Computed values

When hafnon (HfSiO₄) (ion: H, by: interstitial, directions: 1) is calculated with a search for hops corrected in HSE06 (with a learned potential, which alone relaxed some or all structures), the lowest barrier to long-range interstitial H migration with the HSE06 hybrid functional is 0.39 eV. We ran HSE06 (on a learned potential's structures, which DFT didn't relax again where its forces were small, with any size correction from that potential's own relaxations, and in HSE06's lattice) on pseudobrookite MgTi₂O₅ and found that its lowest barrier to long-range interstitial H migration with the HSE06 hybrid functional is 0.52 eV. When GaCrSiO5 in Pnma (ion: H, by: interstitial, directions: 1) is calculated with a search for hops corrected in HSE06 (with a learned potential, which alone relaxed some or all structures), the lowest barrier to long-range interstitial H migration with the HSE06 hybrid functional is 0.18 eV. When LaNbO4 in I41/a is calculated with HSE06 (on a learned potential's structures, which DFT didn't relax again where its forces were small, with any size correction from that potential's own relaxations, and in HSE06's lattice), the lowest barrier to long-range interstitial H migration with the HSE06 hybrid functional is 0.31 eV.